Relaxed structures from a DFT study of WF6 adsorbed on amorphous Ta2O5 with 4.7 OH per nm²

They can include metastable forms and reference structures, such as a clean host or a free molecule. Learned potentials proposed many of the starting structures, and made any amorphous part.

A slab (F6H12O66Ta24W), relaxed in r2SCAN+rVV10 with the first 49 atoms held:
109
Lattice="11.1278 0 0 -0.443 11.4116 0 0 0 33" pbc="T T F"
H 3.724 9.519 5
H 2.882 7.387 5.176
O 2.842 9.295 5.318
O 2.924 6.495 5.567
H 0.595 9.244 5.573
H 1.855 0.684 6.546
O 0.745 9.534 6.479
H 6.773 5.905 6.679
O 9.882 7.999 6.74
O 7.698 6.181 6.752
O 4.599 10.291 6.785
O 2.536 0.328 7.125
O 4.84 5.154 7.054
Ta 2.679 9.712 7.248
Ta 3.183 6.081 7.387
O 7.596 0.341 7.471
O 9.711 10.951 7.577
H 5.228 4.593 7.747
O 1.61 5.16 7.701
O 10.525 2.332 7.774
O 10.202 5.142 7.752
Ta 9.133 6.652 7.841
O 3.209 7.957 7.753
Ta 5.841 0.005 8.033
O 1.934 2.64 7.963
Ta 10.502 9.309 8.037
O 4.866 1.625 8.154
Ta 9.224 1.087 8.33
Ta 0.371 3.85 8.551
O 7.918 2.576 8.663
O 1.227 9.525 8.707
Ta 3.028 1.444 8.814
O 8.508 8.423 8.819
O 3.427 10.754 8.916
O -0.254 7.551 9.128
O 3.652 5.793 9.381
O 8.093 5.995 9.474
O 5.946 4.169 9.618
O 5.814 10.594 9.649
Ta 7.89 4.029 9.814
O 9.86 3.814 9.904
O 9.649 0.663 10.041
O 5.704 8.032 9.97
O 10.435 9.963 10.014
O 1.763 1.004 10.234
O 3.557 2.826 10.165
O 1.224 3.877 10.188
Ta 7.494 7.897 10.373
O 2.809 8.551 10.393
Ta 0.814 8.465 10.526
Ta 4.331 4.611 10.556
Ta 4.379 9.509 10.627
Ta 0.226 0.009 11.223
O 1.263 6.745 11.367
O 7.712 9.406 11.465
O 3.777 11.184 11.538
O -0.047 2.031 11.554
O 8.006 3.535 11.588
Ta 1.962 2.704 11.716
O 10.254 8.084 11.724
O 1 9.993 11.711
O 5.396 5.473 11.912
Ta 10.041 3.593 11.974
O 2.93 4.591 11.957
O 10.008 5.439 12.006
O 7.716 6.831 12.002
O 4.775 8.932 12.351
O 3.573 2.268 12.673
O 9.697 11.111 12.689
O 1.617 0.866 12.757
O 0.793 3.92 12.808
Ta 1.671 5.84 12.934
Ta 3.463 0.358 13.102
Ta 9.663 7.027 13.098
Ta 8.185 10.168 13.166
O 6.692 11.3 13.232
Ta 6.514 5.938 13.348
O 3.032 7.05 13.363
O 9.387 3.148 13.729
O 0.194 6.695 13.921
O 8.661 8.491 13.959
O 2.897 10.023 13.973
O 8.378 5.683 14.139
Ta 3.999 8.5 14.183
O 5.647 7.211 14.288
O 6.323 4.342 14.372
O 4.808 0.768 14.467
O 2.375 4.944 14.798
Ta 8.091 3.781 14.921
H 3.331 5.033 14.91
Ta 6.527 0.361 15.071
O 5.451 9.678 15.075
O 7.357 2.043 15.204
O 8.002 10.775 15.166
F 0.185 4.408 15.399
H 6.077 9.107 15.534
F 1.751 2.489 15.569
O 3.373 7.957 15.875
H 8.425 10.371 15.928
H 2.851 7.304 16.353
W 1.659 4.076 16.53
O 8.656 4.191 16.634
F 3.542 4.211 16.671
O 6.334 0.141 16.947
H 9.547 4.203 17.035
F 1.728 5.841 17.166
H 5.447 10.888 17.476
F 0.095 4.038 17.64
F 2.088 2.98 17.967

A slab (F6H12O66Ta24W), relaxed in r2SCAN+rVV10 with the first 49 atoms held:
109
Lattice="11.1278 0 0 -0.443 11.4116 0 0 0 33" pbc="T T F"
H 3.724 9.519 5
H 2.882 7.387 5.176
O 2.842 9.295 5.318
O 2.924 6.495 5.567
H 0.595 9.244 5.573
H 1.855 0.684 6.546
O 0.745 9.534 6.479
H 6.773 5.905 6.679
O 9.882 7.999 6.74
O 7.698 6.181 6.752
O 4.599 10.291 6.785
O 2.536 0.328 7.125
O 4.84 5.154 7.054
Ta 2.679 9.712 7.248
Ta 3.183 6.081 7.387
O 7.596 0.341 7.471
O 9.711 10.951 7.577
H 5.228 4.593 7.747
O 1.61 5.16 7.701
O 10.525 2.332 7.774
O 10.202 5.142 7.752
Ta 9.133 6.652 7.841
O 3.209 7.957 7.753
Ta 5.841 0.005 8.033
O 1.934 2.64 7.963
Ta 10.502 9.309 8.037
O 4.866 1.625 8.154
Ta 9.224 1.087 8.33
Ta 0.371 3.85 8.551
O 7.918 2.576 8.663
O 1.227 9.525 8.707
Ta 3.028 1.444 8.814
O 8.508 8.423 8.819
O 3.427 10.754 8.916
O -0.254 7.551 9.128
O 3.652 5.793 9.381
O 8.093 5.995 9.474
O 5.946 4.169 9.618
O 5.814 10.594 9.649
Ta 7.89 4.029 9.814
O 9.86 3.814 9.904
O 9.649 0.663 10.041
O 5.704 8.032 9.97
O 10.435 9.963 10.014
O 1.763 1.004 10.234
O 3.557 2.826 10.165
O 1.224 3.877 10.188
Ta 7.494 7.897 10.373
O 2.809 8.551 10.393
Ta 0.807 8.478 10.53
Ta 4.328 4.606 10.556
Ta 4.381 9.5 10.611
Ta 0.227 0.018 11.221
O 1.32 6.792 11.46
O 7.695 9.4 11.475
O 3.814 11.18 11.533
O -0.04 2.033 11.568
O 7.981 3.553 11.585
Ta 1.958 2.708 11.715
O 10.256 8.061 11.704
O 1.006 9.998 11.702
O 5.403 5.451 11.902
Ta 9.997 3.567 12.019
O 2.925 4.615 11.99
O 10.033 5.41 12.049
O 7.722 6.812 11.998
O 4.764 8.882 12.328
O 3.569 2.278 12.675
O 9.718 11.086 12.683
O 1.64 0.86 12.762
O 0.814 3.895 12.864
Ta 1.652 5.844 12.987
Ta 3.5 0.351 13.095
Ta 9.635 7.035 13.102
O 7.215 0.019 13.198
Ta 8.181 10.192 13.166
Ta 6.542 5.873 13.335
O 9.323 3.082 13.697
O 2.978 6.969 13.686
O 0.158 6.713 13.931
O 2.946 10.009 13.944
O 8.666 8.51 13.956
O 8.393 5.701 14.172
Ta 4.074 8.492 14.184
O 6.421 4.246 14.324
O 5.655 7.133 14.259
O 4.863 0.791 14.427
O 5.652 9.669 14.847
H 1.543 3.874 14.898
Ta 6.596 0.41 15.045
Ta 8.145 3.834 15.046
O 1.647 4.811 15.123
O 8.07 10.828 15.15
O 7.442 2.057 15.324
H 6.113 9.152 15.518
F 10.317 4.27 15.604
H 8.433 10.35 15.9
O 3.744 8.264 16.041
F 1.565 6.72 16.483
H 3.109 7.663 16.451
F 10.394 6.434 16.618
O 8.037 4.346 16.837
W 0.589 5.131 16.768
O 6.279 0.005 16.874
F 1.029 3.305 16.87
H 5.328 10.713 17.283
H 8.747 4.492 17.481
F 10.472 4.58 18.093
F 1.667 5.207 18.255

A slab (F6H12O66Ta24W), relaxed in r2SCAN+rVV10 with the first 49 atoms held:
109
Lattice="11.1278 0 0 -0.443 11.4116 0 0 0 33" pbc="T T F"
H 3.724 9.519 5
H 2.882 7.387 5.176
O 2.842 9.295 5.318
O 2.924 6.495 5.567
H 0.595 9.244 5.573
H 1.855 0.684 6.546
O 0.745 9.534 6.479
H 6.773 5.905 6.679
O 9.882 7.999 6.74
O 7.698 6.181 6.752
O 4.599 10.291 6.785
O 2.536 0.328 7.125
O 4.84 5.154 7.054
Ta 2.679 9.712 7.248
Ta 3.183 6.081 7.387
O 7.596 0.341 7.471
O 9.711 10.951 7.577
H 5.228 4.593 7.747
O 1.61 5.16 7.701
O 10.525 2.332 7.774
O 10.202 5.142 7.752
Ta 9.133 6.652 7.841
O 3.209 7.957 7.753
Ta 5.841 0.005 8.033
O 1.934 2.64 7.963
Ta 10.502 9.309 8.037
O 4.866 1.625 8.154
Ta 9.224 1.087 8.33
Ta 0.371 3.85 8.551
O 7.918 2.576 8.663
O 1.227 9.525 8.707
Ta 3.028 1.444 8.814
O 8.508 8.423 8.819
O 3.427 10.754 8.916
O -0.254 7.551 9.128
O 3.652 5.793 9.381
O 8.093 5.995 9.474
O 5.946 4.169 9.618
O 5.814 10.594 9.649
Ta 7.89 4.029 9.814
O 9.86 3.814 9.904
O 9.649 0.663 10.041
O 5.704 8.032 9.97
O 10.435 9.963 10.014
O 1.763 1.004 10.234
O 3.557 2.826 10.165
O 1.224 3.877 10.188
Ta 7.494 7.897 10.373
O 2.809 8.551 10.393
Ta 0.806 8.465 10.525
Ta 4.332 4.61 10.557
Ta 4.378 9.514 10.615
Ta 0.219 0.01 11.226
O 1.264 6.745 11.362
O 7.701 9.403 11.466
O 3.762 11.156 11.541
O -0.043 2.036 11.553
O 8.001 3.54 11.588
Ta 1.966 2.699 11.716
O 10.213 8.062 11.678
O 0.983 9.985 11.721
O 5.392 5.468 11.911
Ta 10.025 3.576 11.99
O 2.927 4.575 11.969
O 10.039 5.419 12.037
O 7.706 6.816 11.997
O 4.811 8.949 12.354
O 3.588 2.225 12.617
O 9.681 11.117 12.681
O 1.598 0.861 12.767
O 0.804 3.907 12.855
Ta 1.652 5.823 12.921
Ta 3.435 0.334 13.104
Ta 9.657 7.032 13.09
Ta 8.177 10.165 13.168
O 6.657 11.276 13.218
Ta 6.513 5.924 13.35
O 3.054 6.995 13.35
O 9.359 3.105 13.716
O 0.209 6.801 13.871
O 2.881 9.969 13.933
O 8.667 8.494 13.95
O 8.374 5.669 14.142
Ta 4.01 8.461 14.12
O 5.663 7.217 14.28
O 6.327 4.321 14.366
O 4.749 0.753 14.481
Ta 8.078 3.766 14.932
Ta 6.488 0.335 15.04
O 2.093 5.158 14.976
F 2.172 2.821 15.12
O 5.352 9.699 15.141
O 7.983 10.766 15.144
O 7.304 2.02 15.162
F 10.786 4.729 15.405
H 2.348 5.96 15.474
O 3.324 7.848 15.823
F 0.033 2.374 15.921
H 5.761 9.245 15.886
H 8.356 10.314 15.905
W 1.118 3.876 16.253
O 8.452 4.104 16.713
H 3.114 8.283 16.651
O 6.418 0.063 16.946
H 9.321 4.062 17.172
F 1.576 5.401 17.257
F 2.136 3.021 17.533
H 6.809 0.672 17.577
F 10.94 3.897 17.688

A slab (F6H12O66Ta24W), relaxed in r2SCAN+rVV10 with the first 49 atoms held:
109
Lattice="11.1278 0 0 -0.443 11.4116 0 0 0 33" pbc="T T F"
H 3.724 9.519 5
H 2.882 7.387 5.176
O 2.842 9.295 5.318
O 2.924 6.495 5.567
H 0.595 9.244 5.573
H 1.855 0.684 6.546
O 0.745 9.534 6.479
H 6.773 5.905 6.679
O 9.882 7.999 6.74
O 7.698 6.181 6.752
O 4.599 10.291 6.785
O 2.536 0.328 7.125
O 4.84 5.154 7.054
Ta 2.679 9.712 7.248
Ta 3.183 6.081 7.387
O 7.596 0.341 7.471
O 9.711 10.951 7.577
H 5.228 4.593 7.747
O 1.61 5.16 7.701
O 10.525 2.332 7.774
O 10.202 5.142 7.752
Ta 9.133 6.652 7.841
O 3.209 7.957 7.753
Ta 5.841 0.005 8.033
O 1.934 2.64 7.963
Ta 10.502 9.309 8.037
O 4.866 1.625 8.154
Ta 9.224 1.087 8.33
Ta 0.371 3.85 8.551
O 7.918 2.576 8.663
O 1.227 9.525 8.707
Ta 3.028 1.444 8.814
O 8.508 8.423 8.819
O 3.427 10.754 8.916
O -0.254 7.551 9.128
O 3.652 5.793 9.381
O 8.093 5.995 9.474
O 5.946 4.169 9.618
O 5.814 10.594 9.649
Ta 7.89 4.029 9.814
O 9.86 3.814 9.904
O 9.649 0.663 10.041
O 5.704 8.032 9.97
O 10.435 9.963 10.014
O 1.763 1.004 10.234
O 3.557 2.826 10.165
O 1.224 3.877 10.188
Ta 7.494 7.897 10.373
O 2.809 8.551 10.393
Ta 0.807 8.478 10.53
Ta 4.328 4.607 10.557
Ta 4.381 9.5 10.611
Ta 0.227 0.018 11.221
O 1.321 6.792 11.461
O 7.694 9.4 11.475
O 3.814 11.179 11.533
O -0.04 2.033 11.569
O 7.981 3.554 11.585
Ta 1.959 2.708 11.714
O 10.255 8.061 11.704
O 1.006 9.998 11.702
O 5.404 5.45 11.902
Ta 9.996 3.566 12.02
O 2.925 4.615 11.99
O 7.723 6.812 11.998
O 10.035 5.41 12.05
O 4.763 8.879 12.328
O 3.57 2.276 12.673
O 9.718 11.086 12.683
O 1.64 0.86 12.763
O 0.815 3.894 12.864
Ta 1.651 5.844 12.987
Ta 3.5 0.351 13.095
Ta 9.636 7.036 13.102
O 7.217 0.021 13.197
Ta 8.181 10.193 13.165
Ta 6.543 5.872 13.335
O 9.323 3.082 13.697
O 2.978 6.966 13.689
O 0.159 6.716 13.931
O 2.947 10.008 13.944
O 8.666 8.511 13.955
O 8.394 5.702 14.173
Ta 4.075 8.491 14.184
O 6.423 4.246 14.325
O 5.656 7.132 14.259
O 4.863 0.79 14.427
O 5.653 9.669 14.844
H 1.514 3.87 14.886
Ta 6.596 0.411 15.044
Ta 8.147 3.835 15.049
O 1.634 4.802 15.126
O 8.07 10.829 15.149
O 7.443 2.057 15.326
H 6.12 9.15 15.51
F 10.309 4.257 15.615
H 8.431 10.348 15.899
O 3.744 8.264 16.041
F 1.579 6.7 16.501
H 3.117 7.658 16.455
F 10.404 6.426 16.616
O 8.029 4.348 16.84
W 0.591 5.118 16.779
O 6.28 0.004 16.872
F 1.022 3.29 16.875
H 5.329 10.709 17.278
H 8.736 4.491 17.488
F 10.467 4.576 18.1
F 1.669 5.182 18.267

A slab (H12O66Ta24), relaxed in r2SCAN+rVV10 with the first 49 atoms held:
102
Lattice="11.1278 0 0 -0.443 11.4116 0 0 0 29" pbc="T T F"
H 3.724 9.519 5
H 2.882 7.387 5.176
O 2.842 9.295 5.318
O 2.924 6.495 5.567
H 0.595 9.244 5.573
H 1.855 0.684 6.546
O 0.745 9.534 6.479
H 6.773 5.905 6.679
O 9.882 7.999 6.74
O 7.698 6.181 6.752
O 4.599 10.291 6.785
O 2.536 0.328 7.125
O 4.84 5.154 7.054
Ta 2.679 9.712 7.248
Ta 3.183 6.081 7.387
O 7.596 0.341 7.471
O 9.711 10.951 7.577
H 5.228 4.593 7.747
O 1.61 5.16 7.701
O 10.525 2.332 7.774
O 10.202 5.142 7.752
Ta 9.133 6.652 7.841
O 3.209 7.957 7.753
Ta 5.841 0.005 8.033
O 1.934 2.64 7.963
Ta 10.502 9.309 8.037
O 4.866 1.625 8.154
Ta 9.224 1.087 8.33
Ta 0.371 3.85 8.551
O 7.918 2.576 8.663
O 1.227 9.525 8.707
Ta 3.028 1.444 8.814
O 8.508 8.423 8.819
O 3.427 10.754 8.916
O -0.254 7.551 9.128
O 3.652 5.793 9.381
O 8.093 5.995 9.474
O 5.946 4.169 9.618
O 5.814 10.594 9.649
Ta 7.89 4.029 9.814
O 9.86 3.814 9.904
O 9.649 0.663 10.041
O 5.704 8.032 9.97
O 10.435 9.963 10.014
O 1.763 1.004 10.234
O 3.557 2.826 10.165
O 1.224 3.877 10.188
Ta 7.494 7.897 10.373
O 2.809 8.551 10.393
Ta 0.819 8.414 10.546
Ta 4.325 4.611 10.551
Ta 4.375 9.521 10.608
Ta -0.2 11.397 11.215
O 1.226 6.729 11.373
O 7.716 9.406 11.467
O 3.767 11.225 11.506
O -0.048 2.025 11.562
O 8.004 3.508 11.583
Ta 1.942 2.721 11.715
O 10.236 8.099 11.746
O 1.004 9.98 11.716
O 2.917 4.61 11.947
O 5.38 5.504 11.893
Ta 10.04 3.593 11.97
O 9.944 5.437 11.995
O 7.705 6.834 12.007
O 4.829 9.025 12.34
O 3.555 2.316 12.714
O 9.713 11.102 12.696
O 1.635 0.875 12.758
O 0.775 3.93 12.812
Ta 1.741 5.848 13.021
Ta 3.485 0.393 13.08
Ta 9.661 7.013 13.095
O 2.978 7.273 13.191
Ta 8.205 10.157 13.163
O 6.725 11.317 13.25
Ta 6.488 5.962 13.329
O 9.387 3.189 13.746
O 0.165 6.62 13.945
O 8.662 8.483 13.973
O 2.895 10.11 14.033
Ta 3.979 8.561 14.131
O 8.334 5.696 14.171
O 5.63 7.25 14.245
O 6.285 4.313 14.297
O 4.849 0.81 14.454
O 2.479 5.174 14.709
H 3.085 4.437 14.818
Ta 8.029 3.782 14.89
Ta 6.541 0.354 15.075
O 5.433 9.707 15.112
O 8.012 10.759 15.177
O 7.372 2.05 15.275
H 6.087 9.104 15.483
H 3.058 6.893 15.8
O 3.376 7.81 15.775
H 8.423 10.332 15.932
O 8.594 4.249 16.623
H 9.099 5.019 16.891
O 6.341 0.147 16.967
H 5.47 10.836 17.43
